Computed values

DSH+SOC gives hexagonal bromide of Millon's base a calculated minimum direct band gap of 2.958 eV. MS-PBEl gives ordered Cs0.5Rb0.5VN2 (space group F-43m) (-2.4% biaxial strain in the (001) plane) a calculated minimum direct band gap of 0.684 eV. r²SCAN predicts that Ca3In3Si2TaO14 (space group P321) (on the lattice of Ca3Ga3Si2TaO14) has a calculated minimum direct band gap of 3.992 eV. Measurements on unstrained BaZrO3 (cubic perovskite, Pm-3m) find a smallest direct gap of 5.3 eV (Γ-Γ). HSE predicts that cubic barium zirconium oxide (space group Pm-3m) (-2% biaxial strain in the (110) plane) has a calculated minimum direct band gap of 4.856 eV and a directional harmonic mean hole mass ⟨1/mh*⟩⁻¹ of 1.226 m_e. PBE0 predicts that LaAg2SbO2Se2 (space group P4mm) has a calculated minimum direct band gap of 1.632 eV. GGA-PBEsol predicts that ordered SnCd1.5Hg1.5SeTe3 (space group P1) (remark: doubtful: the gap is so narrow that the bands may be crossed or inverted) has a calculated minimum direct band gap of 0.542 eV. HSE gives LiAlSiGeO6 (space group P2) (+1% biaxial strain in the (010) plane, other dimensions held) a calculated minimum direct band gap of 6.354 eV, a directional harmonic mean hole mass ⟨1/mh*⟩⁻¹ of 2.437 m_e, a strain energy of 2.091 meV/atom and an average of the two in-plane principal stresses (tension taken as positive) of 2.729 GPa. rSCAN gives ScTaN2O (space group P4mm) a calculated minimum direct band gap of 1.747 eV. rev-vdW-DF2 predicts that Bi2Sb2SeTe5 (space group Cm) (+3% shear strain between [100] and [010]) (remark: doubtful: the gap is so narrow that the bands may be crossed or inverted) has a calculated minimum direct band gap of 0.120 eV. DD-r2SCANH gives W7O6F30 (space group R-3) a calculated minimum direct band gap of 6.402 eV. r2SCAN0 predicts that scandium lead zirconium oxide (Sc2PbZrO6) (space group R3) has a calculated minimum direct band gap of 5.416 eV and a median of the energy distribution of optical transitions of 9.325 eV. rVV10 predicts that C6H8FNSe2 (space group P4_1) has a calculated minimum direct band gap of 2.471 eV. GW (G0W0 from HSE06) predicts that yttrium bismuth copper telluride (YBiCu2Te4) (space group P2/m) has a calculated minimum direct band gap of 1.836 eV and a median of the energy distribution of optical transitions of 3.648 eV. In the lab, unstrained Kr (solid, Fm-3m) shows a band gap of 11.6 eV (single crystal). HSE06+D3 predicts that Kr (space group Fm-3m) (+3% biaxial strain in the (111) plane, other dimensions held) has a calculated minimum direct band gap of 8.611 eV and a directional harmonic mean hole mass ⟨1/mh*⟩⁻¹ of 3.008 m_e. GGA-PBEsol gives KInBiH (space group P3m1) a calculated minimum direct band gap of 0.159 eV. evGW0@r2SCAN predicts that Au2ZnSiS3Se (space group Cm) has a calculated minimum direct band gap of 2.264 eV and a median of the energy distribution of optical transitions of 5.939 eV. HSE gives Ag2HgSnSe4 (space group Pmn21) a calculated minimum direct band gap of 0.463 eV. HSE predicts that ordered KSbS0.5Se1.5 (space group P1) (at 6 GPa) has a calculated minimum direct band gap of 1.452 eV and a directional harmonic mean hole mass ⟨1/mh*⟩⁻¹ of 0.511 m_e. HSE06+D3(BJ) gives C6H8N3S5Re (space group P-1) a calculated minimum direct band gap of 2.237 eV, an isotropic shear modulus μ (Hill approximation) of 5.01 GPa, a Hill Young's modulus EH of 13.35 GPa and an isotropic Poisson ratio (VRH) of 0.333. HSE gives ordered Cd0.8Hg0.2S0.2Te0.8 (space group Cm) a calculated minimum direct band gap of 1.093 eV. PBEsol+D3(BJ) gives GaAlPAs (space group Pmm2) a calculated minimum direct band gap of 1.375 eV. GLLB-SC predicts that Y2SnTe4 (space group Cm) (at 1.5 GPa) has a calculated minimum direct band gap of 1.247 eV. r2SCANh gives C16H22Se8 (space group P-1) (remark: doubtful) a calculated minimum direct band gap of 0.891 eV. HSE gives strontium fluorotitanate (space group R-3m) a calculated minimum direct band gap of 6.640 eV.